Calculated properties

crystal  system  functional  remark  interatomic distance across the newly formed Hf–Si bond in the relaxed product [Å]
Si0.5Ge0.5(100)-(2×1):H (1 H per dimer atom)  reaction Si-H* + Hf(NEtMe)4 → Si-Hf(NEtMe)3* + HNEtMe (Hf(NEtMe)4 = tetrakis(ethylmethylamido)hafnium), surface cell area 1.22 nm²  r²SCAN+rVV10  one random arrangement of the alloy  2.80
Si(100)-(2×1) surface with one NH2 and one H per dimer and all NH2 groups aligned on one side of the row  reaction Si-H* + HfCl4 → Si-HfCl3* + HCl, surface cell area 1.18 nm²  r²SCAN+rVV10  -  2.93